r2SCAN predicts that GdIr intermetallic [Cmcm, no. 63] has a maximum local magnetic moment of 7.06 Bohr magnetons, a magnetization of 0.00 T, a magnitude of the spin polarisation of the Fermi-level density of states of 0.0 % and a min(E_non-FM) − E_FM of -2.7 meV per magnetic atom.
r2SCAN gives the sodium silver copper fluoride Na2AgCuF6 [P21/c, no. 14] a net spin moment of 0.00 μB/atom.
r2SCAN predicts that the sodium zirconium tin nitride Na3Zr2Sn2N5 [P3m1, no. 156] has an average volume per atom of 15.2 Å^3/atom.
r2SCAN predicts that K2NaLaAs2 [Ibam] has a net spin moment of 0.00 μB/atom.
r2SCAN+rVV10 gives Cl3H4LuSi [R-3, no. 148] a D_calc of 2.75 g cm⁻³, an energy above the lowest-energy combination of other phases of 9 meV atom⁻¹ and a cohesive energy per atom of 3.68 eV atom⁻¹.
HSE06 gives cubic zinc telluride a net spin moment of 0.00 μB/atom.
r2SCAN+rVV10 predicts that CuO6Pb2Te [I4/m, no. 87] has a D_calc of 9.12 g cm⁻³, an energy above the lowest-energy combination of other phases of 49 meV atom⁻¹ and a cohesive energy per atom of 4.16 eV atom⁻¹.
HSE06 gives B3F15Ho2 [P63/mmc, no. 194] (remark: 4f levels left out) a theoretical energy band gap of 8.98 eV.
r2SCAN gives the lithium titanium technetium oxide Li4TiTcO6 [C2, no. 5] an enthalpy of formation of -2.43 eV atom⁻¹.
HSE06 predicts that Al(OH)F2 [C2/m] has a theoretical energy band gap of 7.33 eV.
r2SCAN predicts that BF5Li2 [I41/amd, no. 141] has a modulus of elasticity in shear of 29.8 GPa.
r2SCAN+U+rVV10 fit to orders, Monte Carlo predicts that the potassium iron chloride K3Fe4Cl12 [P1, no. 1] (transition: Curie) has a T_C from J_ij fitted to energies of spin configurations of 223 K.